- V2WB6 [P6/mmm]: r2SCAN a 5.228 Å, c 3.092 Å
- orthorhombic perovskite BaTiO3, sodium-for-titanium substitution (NaTi), 1 out of 8: r2SCAN a 4.026 Å, lattice constant b 5.753 Å, c 5.785 Å, avg. dopant–NN distance (6 neighbors) 2.242 Å, relative change in mean atomic volume 2.878 %